DFT results

crystal & symmetry & case & functional & remark & substitutional energy [eV] \\
\hline
β-Co & - & substitutional Al atom, 1 in every 27 substituted & DFT (PBEsol) & - & -1.04 \\
TiSnSe4 & P3m1, trigonal & Ga on the Ti site, 1 in every 4 substituted & MACE-MPA-0+D3(BJ) (machine-learned potential) & - & 2.28 \\
WMoS3Se & P3m1 & Nb substituting for W (site 1 of 2), 1 in 6 & PW91 & doubtful: it includes the strain energy of another functional's geometry & -0.72 \\
CuAu-type NaBi & - & Zr on the Na site, 1 in every 16 substituted & MACE-MPA-0 (machine-learned potential) & - & 0.46 \\
thortveitite-type Y2Si2O7 & - & Al on the Si site, 1 in every 6 substituted & vdW-DF-C09 & doubtful: it includes the strain energy of another functional's geometry & 2.41 \\
Hf2GaSb3 & P-4m2, tetragonal & Pb on the Ga site, 1 in every 4 substituted & r²SCAN+rVV10 & doubtful: it includes the strain energy of another functional's geometry & 1.25 \\
Zn3Al2SnO8 & Cm, monoclinic & Pb on the Al site (site 2 of 2), 1 in every 4 substituted & r2SCAN meta-GGA & - & 7.46 \\
AuSn & Cmcm, orthorhombic & Al on the Sn site, -1.5% biaxial strain in the (11-20) plane, 1/16 doping & DFT (PBEsol) & - & -0.13 \\